Computed values

compound; space group; case; functional; remark; result
Na2Li5Sn4 intermetallic; R-3m; structure optimized with r2SCAN; HSE06 + Boltzmann transport with a constant mean free path; "the same calculation in r2SCAN missed its lab check; so anisotropic that a polycrystal's value can lie far from the mean; numerically unsure, as it hardly conducts in one direction"; "ordinary weak-field Hall coefficient at 295 K (negative if electron-like) (field along a) -2.89 ×10⁻¹⁰ m³/C; ordinary weak-field Hall coefficient at 295 K (negative if electron-like) (field along c) -5.35 ×10⁻¹⁰ m³/C; ordinary weak-field Hall coefficient at 295 K (negative if electron-like) (averaged over directions) -3.71 ×10⁻¹⁰ m³/C"
magnesium iridium arsenide (Mg4Ir7As6); Im-3m; structure optimized with r2SCAN; r2SCAN + Boltzmann transport with a constant relaxation time; this method missed its lab check on Hall coefficients for a constant mean free path; ordinary weak-field Hall coefficient at 295 K (negative if electron-like) 4.01 ×10⁻¹⁰ m³/C
Ba3Ga2Al3 intermetallic; P6_3/mmc; structure optimized with r2SCAN; LAK + Boltzmann transport with a constant mean free path; "the same calculation in r2SCAN missed its lab check; a component's sign depends on the scattering that is assumed"; "ordinary weak-field Hall coefficient at 295 K (negative if electron-like) (field along a) 9.71 ×10⁻¹⁰ m³/C; ordinary weak-field Hall coefficient at 295 K (negative if electron-like) (field along c) 4.64 ×10⁻¹⁰ m³/C; ordinary weak-field Hall coefficient at 295 K (negative if electron-like) (averaged over directions) 8.02 ×10⁻¹⁰ m³/C"
Ba3Hg10In; Immm; r2SCAN structure, axes a < b < c; HSE06 + Boltzmann transport with a constant mean free path; "the same calculation in r2SCAN missed its lab check; a component's sign depends on the scattering that is assumed"; "ordinary weak-field Hall coefficient at 295 K (negative if electron-like) (field along a) 0.619 ×10⁻¹⁰ m³/C; ordinary weak-field Hall coefficient at 295 K (negative if electron-like) (field along b) 0.740 ×10⁻¹⁰ m³/C; ordinary weak-field Hall coefficient at 295 K (negative if electron-like) (field along c) -3.09 ×10⁻¹⁰ m³/C; ordinary weak-field Hall coefficient at 295 K (negative if electron-like) (averaged over directions) -0.578 ×10⁻¹⁰ m³/C"
tantalum nitride (Ta5N6); P6_3/mcm; structure optimized with r2SCAN; r2SCAN + Boltzmann transport with a constant relaxation time; "this method missed its lab check on Hall coefficients for a constant mean free path; a component's sign depends on the scattering that is assumed"; "ordinary weak-field Hall coefficient at 295 K (negative if electron-like) (field along a) -7.85 ×10⁻¹⁰ m³/C; ordinary weak-field Hall coefficient at 295 K (negative if electron-like) (field along c) -2.18 ×10⁻¹⁰ m³/C; ordinary weak-field Hall coefficient at 295 K (negative if electron-like) (averaged over directions) -5.96 ×10⁻¹⁰ m³/C"
niobium sulfide (NbS); P-6m2; -; PBEsol + Boltzmann transport with electron-phonon scattering; the same calculation in r2SCAN missed its lab check on Hall coefficients for a constant mean free path; "ordinary weak-field Hall coefficient at 295 K (negative if electron-like) (field along a) -0.142 ×10⁻¹⁰ m³/C; ordinary weak-field Hall coefficient at 295 K (negative if electron-like) (field along c) -1.43 ×10⁻¹⁰ m³/C; ordinary weak-field Hall coefficient at 295 K (negative if electron-like) (averaged over directions) -0.570 ×10⁻¹⁰ m³/C; phonon-limited Hall mobility at 295 K (from the means over directions) 3.6 cm²/(V s)"
BiPtTe; P213; r2SCAN structure; HSE06 + Boltzmann transport with a constant mean free path; "the same calculation in r2SCAN missed its lab check; without dispersion, so weakly bound layers or chains may lie too far apart; the mean Hall coefficient's sign depends on the scattering that is assumed"; ordinary weak-field Hall coefficient at 295 K (negative if electron-like) 0.218 ×10⁻¹⁰ m³/C
Heusler Ni2NbGa; -; structure optimized with r2SCAN; HSE06 + Boltzmann transport with a constant relaxation time; "the same calculation in r2SCAN missed its lab check on Hall coefficients for a constant mean free path; the lattice has imaginary phonons at 295 K in one or more functionals"; ordinary weak-field Hall coefficient at 295 K (negative if electron-like) 1.98 ×10⁻¹⁰ m³/C
YRuGa3 intermetallic; Pm-3m; structure optimized with r2SCAN; LAK + Boltzmann transport with a constant mean free path; "the same calculation in r2SCAN missed its lab check; the mean Hall coefficient's sign depends on the scattering that is assumed"; ordinary weak-field Hall coefficient at 295 K (negative if electron-like) 0.758 ×10⁻¹⁰ m³/C
tetragonal Al3Zr; -; structure optimized with r2SCAN; r2SCAN + Boltzmann transport with a constant relaxation time; "this method missed its lab check on Hall coefficients for a constant mean free path; a component's sign depends on the scattering that is assumed"; "ordinary weak-field Hall coefficient at 295 K (negative if electron-like) (field along a) -5.10 ×10⁻¹⁰ m³/C; ordinary weak-field Hall coefficient at 295 K (negative if electron-like) (field along c) -0.938 ×10⁻¹⁰ m³/C; ordinary weak-field Hall coefficient at 295 K (negative if electron-like) (averaged over directions) -3.71 ×10⁻¹⁰ m³/C"
barium nickel silicide (BaNi2Si2); Cmcm; r²SCAN geometry, b < a < c setting; HSE06 + Boltzmann transport with a constant mean free path; "the same calculation in r2SCAN missed its lab check; the mean Hall coefficient's sign depends on the scattering that is assumed"; "ordinary weak-field Hall coefficient at 295 K (negative if electron-like) (field along a) 1.45 ×10⁻¹⁰ m³/C; ordinary weak-field Hall coefficient at 295 K (negative if electron-like) (field along b) 5.46 ×10⁻¹⁰ m³/C; ordinary weak-field Hall coefficient at 295 K (negative if electron-like) (field along c) -7.01 ×10⁻¹⁰ m³/C; ordinary weak-field Hall coefficient at 295 K (negative if electron-like) (averaged over directions) -0.035 ×10⁻¹⁰ m³/C"
BaRhGe3; I4mm; r2SCAN structure; PBEsol + Boltzmann transport with a constant mean free path; "the same calculation in r2SCAN missed its lab check; a component's sign depends on the scattering that is assumed"; "ordinary weak-field Hall coefficient at 295 K (negative if electron-like) (field along a) -0.597 ×10⁻¹⁰ m³/C; ordinary weak-field Hall coefficient at 295 K (negative if electron-like) (field along c) 2.23 ×10⁻¹⁰ m³/C; ordinary weak-field Hall coefficient at 295 K (negative if electron-like) (averaged over directions) 0.345 ×10⁻¹⁰ m³/C"
β-PdBi; -; r²SCAN geometry, b < a < c setting; HSE06 + Boltzmann transport with a constant mean free path; the same calculation in r2SCAN missed its lab check; "ordinary weak-field Hall coefficient at 295 K (negative if electron-like) (field along a) 0.258 ×10⁻¹⁰ m³/C; ordinary weak-field Hall coefficient at 295 K (negative if electron-like) (field along b) 2.06 ×10⁻¹⁰ m³/C; ordinary weak-field Hall coefficient at 295 K (negative if electron-like) (field along c) 1.10 ×10⁻¹⁰ m³/C; ordinary weak-field Hall coefficient at 295 K (negative if electron-like) (averaged over directions) 1.14 ×10⁻¹⁰ m³/C"
lanthanum aluminum iodide (La2Al2I); P6_3/mmc; structure optimized with r2SCAN; LAK + Boltzmann transport with a constant mean free path; "the same calculation in r2SCAN missed its lab check; without dispersion, so weakly bound layers or chains may lie too far apart; the mean Hall coefficient's sign depends on the scattering that is assumed; so anisotropic that a polycrystal's value can lie far from the mean"; "ordinary weak-field Hall coefficient at 295 K (negative if electron-like) (field along a) 1.82 ×10⁻¹⁰ m³/C; ordinary weak-field Hall coefficient at 295 K (negative if electron-like) (field along c) -3.48 ×10⁻¹⁰ m³/C; ordinary weak-field Hall coefficient at 295 K (negative if electron-like) (averaged over directions) 0.058 ×10⁻¹⁰ m³/C"
Hf5Sn3 intermetallic; P6_3/mcm; structure optimized with r2SCAN; r2SCAN + Boltzmann transport with a constant mean free path; "this method missed its lab check; the bands' parts of the mean Hall coefficient nearly cancel, so unequal scattering could change even its sign"; "ordinary weak-field Hall coefficient at 295 K (negative if electron-like) (field along a) -2.34 ×10⁻¹⁰ m³/C; ordinary weak-field Hall coefficient at 295 K (negative if electron-like) (field along c) 7.78 ×10⁻¹⁰ m³/C; ordinary weak-field Hall coefficient at 295 K (negative if electron-like) (averaged over directions) 1.03 ×10⁻¹⁰ m³/C"
Sb3 Se1 Zr5; P6_3/mcm; structure optimized with r2SCAN; r2SCAN + spin-orbit coupling + Boltzmann transport with a constant mean free path; the same calculation in r2SCAN missed its lab check; "ordinary weak-field Hall coefficient at 295 K (negative if electron-like) (field along a) -0.007 ×10⁻¹⁰ m³/C; ordinary weak-field Hall coefficient at 295 K (negative if electron-like) (field along c) 6.65 ×10⁻¹⁰ m³/C; ordinary weak-field Hall coefficient at 295 K (negative if electron-like) (averaged over directions) 2.21 ×10⁻¹⁰ m³/C"
sodium tin sulfide (NaSnS2); R-3m; structure optimized with r2SCAN; PBEsol + Boltzmann transport with a constant relaxation time; "the same calculation in r2SCAN missed its lab check on Hall coefficients for a constant mean free path; the lattice has imaginary phonons at 295 K in one or more functionals; a component's sign depends on the scattering that is assumed; so anisotropic that a polycrystal's value can lie far from the mean"; "ordinary weak-field Hall coefficient at 295 K (negative if electron-like) (field along a) -2.97 ×10⁻¹⁰ m³/C; ordinary weak-field Hall coefficient at 295 K (negative if electron-like) (field along c) -6.28 ×10⁻¹⁰ m³/C; ordinary weak-field Hall coefficient at 295 K (negative if electron-like) (averaged over directions) -4.08 ×10⁻¹⁰ m³/C"
CsCl-type LuRh; -; structure optimized with r2SCAN; r2SCAN + spin-orbit coupling + Boltzmann transport with a constant relaxation time; "the same calculation in r2SCAN missed its lab check on Hall coefficients for a constant mean free path; the mean Hall coefficient's sign depends on the scattering that is assumed"; ordinary weak-field Hall coefficient at 295 K (negative if electron-like) 0.543 ×10⁻¹⁰ m³/C
lutetium nickel silicide (Lu3Ni6Si2); Im-3m; structure optimized with r2SCAN; LAK + Boltzmann transport with a constant mean free path; the same calculation in r2SCAN missed its lab check; ordinary weak-field Hall coefficient at 295 K (negative if electron-like) -19.6 ×10⁻¹⁰ m³/C
zirconium bromide (ZrBr); R-3m; structure optimized with r2SCAN; r2SCAN + Boltzmann transport with a constant relaxation time; "this method missed its lab check on Hall coefficients for a constant mean free path; without dispersion, so weakly bound layers or chains may lie too far apart; its Fermi surface is small, so slight doping could change this greatly; it has a gap, or nearly one, in some functional, so may be no metal; the mean Hall coefficient's sign depends on the scattering that is assumed; so anisotropic that a polycrystal's value can lie far from the mean; numerically unsure, as it hardly conducts in one direction"; "ordinary weak-field Hall coefficient at 295 K (negative if electron-like) (field along a) -32.2 ×10⁻¹⁰ m³/C; ordinary weak-field Hall coefficient at 295 K (negative if electron-like) (field along c) 427 ×10⁻¹⁰ m³/C; ordinary weak-field Hall coefficient at 295 K (negative if electron-like) (averaged over directions) 121 ×10⁻¹⁰ m³/C"
Zr2CuSi4; Cmcm; r2SCAN structure, axes c < a < b; LAK + Boltzmann transport with a constant mean free path; "the same calculation in r2SCAN missed its lab check; a component's sign depends on the scattering that is assumed; so anisotropic that a polycrystal's value can lie far from the mean"; "ordinary weak-field Hall coefficient at 295 K (negative if electron-like) (field along a) 8.56 ×10⁻¹⁰ m³/C; ordinary weak-field Hall coefficient at 295 K (negative if electron-like) (field along b) 1.17 ×10⁻¹⁰ m³/C; ordinary weak-field Hall coefficient at 295 K (negative if electron-like) (field along c) 11.6 ×10⁻¹⁰ m³/C; ordinary weak-field Hall coefficient at 295 K (negative if electron-like) (averaged over directions) 7.10 ×10⁻¹⁰ m³/C"
CuAuSn; I4/mmm; r2SCAN structure; LAK + Boltzmann transport with a constant mean free path; the same calculation in r2SCAN missed its lab check; "ordinary weak-field Hall coefficient at 295 K (negative if electron-like) (field along a) -0.784 ×10⁻¹⁰ m³/C; ordinary weak-field Hall coefficient at 295 K (negative if electron-like) (field along c) -0.331 ×10⁻¹⁰ m³/C; ordinary weak-field Hall coefficient at 295 K (negative if electron-like) (averaged over directions) -0.633 ×10⁻¹⁰ m³/C"
Lu3Ru2Ge3; Cmcm; r2SCAN structure, axes a < b < c; PBEsol + Boltzmann transport with a constant mean free path; "the same calculation in r2SCAN missed its lab check; so anisotropic that a polycrystal's value can lie far from the mean"; "ordinary weak-field Hall coefficient at 295 K (negative if electron-like) (field along a) 5.57 ×10⁻¹⁰ m³/C; ordinary weak-field Hall coefficient at 295 K (negative if electron-like) (field along b) 6.84 ×10⁻¹⁰ m³/C; ordinary weak-field Hall coefficient at 295 K (negative if electron-like) (field along c) 8.66 ×10⁻¹⁰ m³/C; ordinary weak-field Hall coefficient at 295 K (negative if electron-like) (averaged over directions) 7.03 ×10⁻¹⁰ m³/C"
BaIn; Cmcm; r2SCAN structure, axes c < a < b; LAK + Boltzmann transport with a constant mean free path; "the same calculation in r2SCAN missed its lab check; the mean Hall coefficient's sign depends on the scattering that is assumed"; "ordinary weak-field Hall coefficient at 295 K (negative if electron-like) (field along a) 5.65 ×10⁻¹⁰ m³/C; ordinary weak-field Hall coefficient at 295 K (negative if electron-like) (field along b) 1.94 ×10⁻¹⁰ m³/C; ordinary weak-field Hall coefficient at 295 K (negative if electron-like) (field along c) -6.44 ×10⁻¹⁰ m³/C; ordinary weak-field Hall coefficient at 295 K (negative if electron-like) (averaged over directions) 0.385 ×10⁻¹⁰ m³/C"
Rb4Au7Sn2 intermetallic; R-3m; structure optimized with r2SCAN; PBEsol + Boltzmann transport with a constant relaxation time; the same calculation in r2SCAN missed its lab check on Hall coefficients for a constant mean free path; "ordinary weak-field Hall coefficient at 295 K (negative if electron-like) (field along a) -4.10 ×10⁻¹⁰ m³/C; ordinary weak-field Hall coefficient at 295 K (negative if electron-like) (field along c) -23.4 ×10⁻¹⁰ m³/C; ordinary weak-field Hall coefficient at 295 K (negative if electron-like) (averaged over directions) -10.5 ×10⁻¹⁰ m³/C"
lanthanum hafnium antimonide (La3HfSb5); P6_3/mcm; structure optimized with r2SCAN; r2SCAN + spin-orbit coupling + Boltzmann transport with a constant mean free path; "the same calculation in r2SCAN missed its lab check; without dispersion, so weakly bound layers or chains may lie too far apart; may not be converged; so anisotropic that a polycrystal's value can lie far from the mean"; "ordinary weak-field Hall coefficient at 295 K (negative if electron-like) (field along a) 11.2 ×10⁻¹⁰ m³/C; ordinary weak-field Hall coefficient at 295 K (negative if electron-like) (field along c) 26.7 ×10⁻¹⁰ m³/C; ordinary weak-field Hall coefficient at 295 K (negative if electron-like) (averaged over directions) 16.4 ×10⁻¹⁰ m³/C"
lithium cadmium germanide (Li2CdGe); Fm-3m; structure optimized with r2SCAN; PBEsol + Boltzmann transport with a constant relaxation time; "the same calculation in r2SCAN missed its lab check on Hall coefficients for a constant mean free path; the lattice has imaginary phonons at 295 K in one or more functionals; the mean Hall coefficient's sign depends on the scattering that is assumed"; ordinary weak-field Hall coefficient at 295 K (negative if electron-like) -0.838 ×10⁻¹⁰ m³/C
anti-ThCr2Si2-type La2BiO2; -; structure optimized with r2SCAN; HSE06 + Boltzmann transport with a constant mean free path; "the same calculation in r2SCAN missed its lab check; so anisotropic that a polycrystal's value can lie far from the mean; numerically unsure, as it hardly conducts in one direction"; "ordinary weak-field Hall coefficient at 295 K (negative if electron-like) (field along a) 4.81 ×10⁻¹⁰ m³/C; ordinary weak-field Hall coefficient at 295 K (negative if electron-like) (field along c) -0.004 ×10⁻¹⁰ m³/C; ordinary weak-field Hall coefficient at 295 K (negative if electron-like) (averaged over directions) 3.20 ×10⁻¹⁰ m³/C"
strontium copper antimonide (SrCu2Sb2); P4/nmm; structure optimized with r2SCAN; HSE06 + Boltzmann transport with a constant mean free path; "the same calculation in r2SCAN missed its lab check; so anisotropic that a polycrystal's value can lie far from the mean"; "ordinary weak-field Hall coefficient at 295 K (negative if electron-like) (field along a) 6.75 ×10⁻¹⁰ m³/C; ordinary weak-field Hall coefficient at 295 K (negative if electron-like) (field along c) 2.85 ×10⁻¹⁰ m³/C; ordinary weak-field Hall coefficient at 295 K (negative if electron-like) (averaged over directions) 5.45 ×10⁻¹⁰ m³/C"
ordered Mg0.5Cd0.5Ag; Fm-3m; structure optimized with r2SCAN; r2SCAN + Boltzmann transport with a constant relaxation time; this method missed its lab check on Hall coefficients for a constant mean free path; ordinary weak-field Hall coefficient at 295 K (negative if electron-like) 0.196 ×10⁻¹⁰ m³/C
C15 CsBi2; -; structure optimized with r2SCAN; r2SCAN + spin-orbit coupling + Boltzmann transport with a constant relaxation time; "the same calculation in r2SCAN missed its lab check on Hall coefficients for a constant mean free path; without dispersion, so weakly bound layers or chains may lie too far apart"; ordinary weak-field Hall coefficient at 295 K (negative if electron-like) 0.393 ×10⁻¹⁰ m³/C
orthorhombic Ni3Sn2; -; r²SCAN geometry, b < a < c setting; HSE06 + Boltzmann transport with a constant mean free path; the same calculation in r2SCAN missed its lab check; "ordinary weak-field Hall coefficient at 295 K (negative if electron-like) (field along a) 1.64 ×10⁻¹⁰ m³/C; ordinary weak-field Hall coefficient at 295 K (negative if electron-like) (field along b) 3.00 ×10⁻¹⁰ m³/C; ordinary weak-field Hall coefficient at 295 K (negative if electron-like) (field along c) 0.526 ×10⁻¹⁰ m³/C; ordinary weak-field Hall coefficient at 295 K (negative if electron-like) (averaged over directions) 1.73 ×10⁻¹⁰ m³/C"